Simulation summary

Q: What does r2SCAN+rVV10 give for S substituting for Al at the coincidence interface of Al-terminated θ-CuAl2(001) with two sheets of graphene (most stable site, one solute atom per 1.08 nm², matched at 3:20 surface cells, rotated by 15°, graphene strained by 3.5% and -0.4%) (remark: an idealized interface, with no sites tried inside the graphene)?
A: The r_min(S–Al) measured from the solute is 2.29 Å, the r_min(S–Cu) measured from the solute is 2.34 Å, the r_min(S–C) measured from the solute is 2.97 Å and the Voronoi volume VV of solute S is 21.2 Å³.